DFT results

With PBEsol, we obtain for ordered Hf<sub>0.5</sub>Zr<sub>0.5</sub>NbW [Pmma, no. 51] (remark: doubtful) a mean density of states in a window of roughly ±0.4 eV centred on E<sub>F</sub> of 0.890 states/eV per atom.